Q: What does r2SCAN ΔSCF on r2SCAN+rVV10 geometries give for a C atom (bonded to 3 H and C) of intact adsorbed EtSH on bare TiN(100) (coverage 0.86 per nm²) (remark: not checked against measurements)?
A: The initial-state part of the C 1s shift (relative to C bonded to 3 H and C in gaseous EtSH, after adding the adsorbate-free surface's work function) is 0.58 eV.

Task: estimate the ωB97M-V//ωB97X-D3(BJ) result for the gas-phase dissociation Ti(OEt)4⁺ → Ti(OEt)3 + OEt⁺ (rearranged) (remark: not checked against measurements).
Answer: dissociation energy at 0 K 1.54 eV

Task: estimate the transition-state theory on ωB97M-V//r2SCAN+rVV10 result for the reaction O-H* + SiMe3(NHSiMe3) → O-SiMe3* + SiMe3(NH2) (SiMe3(NHSiMe3) = hexamethyldisilazane) on amorphous SiO2 surface bearing 4.1 OH groups per nm² (at a gas pressure of 10 Pa, in a 1.45 nm² simulation cell) (remark: r2SCAN+rVV10 missed its lab check on sticking probabilities; one patch of a glass that a learned potential made; the reference surface relaxed to a lower form; the slab has a lower form).
Answer: log10 of the net rate per site in s⁻¹, ignoring competing reactions (150 °C) 2.2, log10 of the net rate per site in s⁻¹, ignoring competing reactions (250 °C) 1.1, log10 of the net rate per site in s⁻¹, ignoring competing reactions (350 °C) 0.4 and log10 of the net rate per site in s⁻¹, ignoring competing reactions (450 °C) -0.1

Task: estimate the HSE06-D3(BJ)//r2SCAN+rVV10 result for the etch step (*NH)2(*O)Si(OH) + HF(g) → (*NH)2SiF(OH) + *OH (HF breaking the Si-O back bond, with a neighbouring group of the surface as the proton's relay) on amorphous Si2N2O with NH2, OH and NH surface densities of 1.7, 3.4 and 3.4 nm⁻², respectively (at the Si atom initially bonded to two O (1.62, 1.66 Å) and two N (1.70, 1.73 Å), 1.66 Å bond cleaved, 1.18 nm² surface cell) (remark: not checked against measurements; one patch of a glass that a learned potential made; one site of one small amorphous model; the surface is metastable, as it has a lower form).
Answer: adsorption energy before reaction (negative if bound) -0.47 eV and reaction energy (from the separated reactants to the product, at the best site found) -0.71 eV

Task: estimate the DFT-r2SCAN result for an O atom (bonded to 1 In, 1 Ga and 1 Zn; 3.79 Å from the defect) at an O vacancy (charge 0; the missing O was bonded to 2 In, 1 Ga and 1 Zn; nearest metals Zn at 1.8 Å, In at 1.9 Å, In at 2.7 Å, Ga at 3.3 Å and Ga at 3.5 Å) in amorphous InGaZnO4 (cooled at 270 K/ps) (remark: not checked against measurements; a learned potential made the glass; includes a lasting rearrangement of the glass; with the core hole its sign may differ).
Answer: initial-state O 1s binding-energy shift (relative to its element's mean in the defect-free film) -0.17 eV and initial-state O 1s binding-energy shift (relative to the same atom without the defect) -0.15 eV

Q: What does r2SCAN+rVV10 give for a free-standing (011) film of 8 cation layers cut from polar orthorhombic (Pca21) Hf0.5Zr0.5O2 (polar axis c, Hf and Zr in alternate planes, with 1 NH3 taken up on each face per 37 Å² cell) (remark: not checked against measurements; includes the effect of the field from its faces' net charge; it may have no barrier to the lower form; only metastable)?
A: The excess stress per face along the cell's 5.25 Å edge (positive if tensile) is -1.22 N/m, the excess stress per face perpendicular to the cell's 5.25 Å edge (positive if tensile) is 0.20 N/m and the magnitude of the shear excess stress per face along the cell's 5.25 Å edge is 0.26 N/m.

Q: What does DFT-r2SCAN give for a Ga atom (with a share of the trapped electrons; neighbours O at 1.83, 1.93 and 2.08 Å; nearest metal In at 2.61 Å; 4.43 Å from the defect) at interstitial H (charge -1; as a hydroxyl; nearest metals Ga at 2.3 Å, In at 2.6 Å, In at 2.7 Å, Ga at 2.7 Å and In at 2.9 Å) in amorphous 2:2:1 indium-gallium-zinc oxide (remark: such values missed their lab check; a learned potential made the glass; the structure isn't a minimum in HSE06; metals trap two of the electrons, and in HSE06 such forms are almost never as stable as charge +1; the sign means little, as η is near 1)?
A: The quadrupole coupling C_Q of ⁷¹Ga is 31.6 MHz and the field-gradient asymmetry η is 0.92.

Q: What does LAK give for a MIM capacitor stack with an amorphous SiO2 dielectric, TiN(001) electrodes and 1.7 added O atoms per nm² (interface #2) (remark: one small model of the interface; the same calculation in HSE06 failed its lab check)?
A: The electron barrier from the Fermi level to the oxide's CBM is 2.30 eV.